First-principles data

HSE06 hybrid DFT gives B3AsPSb (Cm) (remark: doubtful: it includes the strain energy of another functional's geometry) an energy of mixing ΔE_mix (reference states: B3As2Sb and B3P2Sb, both in space group Imm2) of 3.623 meV/atom. r2SCAN+D3(BJ)-ATM gives B6As3PSb2 (P1) (remark: doubtful: it includes the strain energy of another functional's geometry) an energy of mixing ΔE_mix (reference states: B3As2Sb and B3P2Sb, both in space group Imm2) of 2.697 meV/atom.